hexagonal W₂TiO₆ (space group P6̄m2, No. 187) by rVV10 -> calculated band-gap energy 0.00 eV
rhombohedral SbNiF₆ (space group R3̄, No. 148), under 4.5 GPa by BLYP+SOC -> calculated band-gap energy 0.00 eV